Task: estimate the RPBE at r2SCAN's lattice result for the O–Si complex (O_i–Si_In) in cubic indium(III) oxide (charge +2, C1 symmetry, local vibrational mode: the highest of 5, mainly a stretch of O-O) (remark: its lab check passed, but had no case like this).
Answer: mode frequency (harmonic) 932 cm-1

Task: estimate the rev-vdW-DF2 result for an ordered monolayer of the alkene C8H8 (Ge-H* + R-CH=CH2 → Ge-CH2CH2R*, R = phenyl) on hydrogen-terminated germanium (111) surface with a single hydrogen atom on every outermost germanium atom (packing density 4.81 molecules/nm², 2 per supercell) (remark: this kind of calculation missed its lab check).
Answer: film thickness from the topmost atom of the uncoated substrate to the topmost atom of the monolayer, ignoring hydrogen 7.1 Å

Q: What does HSE06 ΔSCF on r2SCAN+rVV10 geometries give for an O atom (in C6H13O3V; bonded to C and V) of the adsorbed product of the step O-VO(OiPr)2* + H → O-VO(OiPr)(OCMe2)* + H2 (earlier: VO(OiPr)3 binds at O-H and loses OiPr as iPrOH) on (101)-oriented α-cristobalite SiO2 with a single-silanol surface concentration of 4.9 × 10¹⁴ cm⁻² (at a coverage of 0.61/nm²) (remark: its lab check passed, but had no case like this; the product may have lower forms; less sure, as electrons probably drifted into a level that the hole pulls down)?
A: The O 1s binding energy (referenced to the vacuum level of the adsorbate-free surface, calibrated to one measured line) is 538.62 eV and the ΔBE(O 1s) vs. the substrate peak is 0.67 eV.

Task: estimate the r2SCAN meta-GGA result for Pd at an interstitial site (Pd_i) in N2TaTi (I4_1/amd, No. 141) (ordered phase of the alloy).
Answer: Bader charge on Pd -0.06 e, Pd site moment, m(Pd) 0 μ_B, V_rel 25.0 Å³, minimum Pd-N distance 1.98 Å and minimum Pd-Ti distance 2.22 Å

Q: What does LAK on r2SCAN geometries give for an O atom (bonded to 3 Ga; 3.73 Å from the defect) at interstitial H (charge +1; as a hydroxyl; nearest metals Ga at 2.4 Å, Ga at 2.4 Å, Zn at 2.4 Å, Ga at 2.8 Å and Zn at 3.1 Å) in a-In–Ga–Zn–O with cation ratio In:Ga:Zn = 1:4:1 (remark: such values missed their lab check; a learned potential made the glass; the sign means little, as η is near 1)?
A: The oxygen-17 quadrupolar coupling C_Q is 3.09 MHz.

Q: What does DD-RSH-CAM give for Mn at an interstitial site (Mn_i) in rock-salt lead(II) sulfide (remark: this charge state isn't settled)?
A: The distance between Mn and its nearest neighbor S in the +2 charge state is 2.48 Å.

Q: What does harmonic transition-state theory on optB88-vdW//rev-vdW-DF2 give for the reaction Ru(cyclo[C(C(CH3)2)CHCHC(CH3)CHCH])(tmm)* → Ru(tmm)* + cyclo[C(C(CH3)2)CHCHC(CH3)CHCH]* on Ru(0001) (tmm: trimethylenemethane) (remark: the same calculation in rev-vdW-DF2 missed its lab check on barriers; an adsorbate's ring lies on the surface, and has nearly left its metal)?
A: The log10 of the forward rate coefficient in s⁻¹ at 200 °C is 4.0, the log10 of the forward rate coefficient in s⁻¹ at 300 °C is 5.4 and the log10 of the forward rate coefficient in s⁻¹ at 400 °C is 6.4.

Q: What does r2SCAN on HSE06 geometries give for the Zr–Ca complex (Zr_Hf–Ca_Hf) in baddeleyite-type hafnia (charge -1, spin 1/2, about C1 symmetry, nucleus: Zr with 7 O at 1.95 to 2.30 Å, part of the defect, 3.83 Å from the atom with the most spin) (remark: this charge is never the stable one; the sign means little, as η is near 1)?
A: The ⁹¹Zr quadrupole coupling constant C_Q is -31.8 MHz.

Task: estimate the binary-encounter-Bethe (BEB) theory on G0W0 levels//ωB97X-D3(BJ) result for gaseous Co2(CO)8 (name: dicobalt octacarbonyl) (remark: not checked against measurements).
Answer: total electron impact ionisation cross-section at 50 eV 26.6 Å², total electron impact ionisation cross-section at 70 eV 30.2 Å², total electron impact ionisation cross-section at 100 eV 31.4 Å², total electron impact ionisation cross-section at 200 eV 28.0 Å², total electron impact ionisation cross-section at 500 eV 18.3 Å² and total electron impact ionisation cross-section at 1000 eV 11.6 Å²

Task: estimate the r2SCAN meta-GGA result for an In atom (bonded to 6 O; 3.05 Å from the defect) at an O vacancy holding one H (charge -1; as H on metal; the missing O was bonded to 3 In and 1 Ga; nearest metals Ga at 1.6 Å, In at 1.8 Å, In at 2.3 Å, In at 2.7 Å and In at 3.4 Å) in a-In–Ga–Zn–O with cation ratio In:Ga:Zn = 3:1:1 (remark: not checked against measurements; a learned potential made the glass; metals trap two of the electrons, and in HSE06 such forms are almost never as stable as charge +1; without the cell's charged background, about 0.2 eV higher per unit of positive charge; with the core hole its sign may differ).
Answer: initial-state ΔBE(In 1s) vs. the In mean in the defect-free film -0.08 eV and initial-state In 1s core-level binding energy shift relative to the same atom in the defect-free structure -0.05 eV

Task: estimate the ωB97X-D3(BJ) result for gaseous MnCp(CO)2(N2)⁺ (doublet, cation of: dicarbonyl(cyclopentadienyl)(dinitrogen)manganese).
Answer: center-to-ligand d_min(Mn–C) 1.900 Å, maximum Mn–C distance (central atom to ligand) 2.161 Å, Mn–N interatomic distance (central atom to ligand) 2.012 Å, C-Mn-C bond angle 87 degrees, C–Mn–Cp(centroid) angle 122 degrees and minimum C-Mn-N angle 95 degrees

Task: estimate the rev-vdW-DF2 on r2SCAN+rVV10 geometries result for one B atom on a free-standing h-BN monolayer with a single-hexagon pore (six atoms removed), each of the 6 pore-edge atoms saturated by one H (remark: r2SCAN+rVV10 missed the one such barrier measured; bonds of the sheet break open; a trap on the path costs more to leave; changing places with one of the sheet's atoms may be far easier; partly strain, at r2SCAN+rVV10's lattice constant).
Answer: energy barrier from its landing spot through the sheet to the opposite side 0.96 eV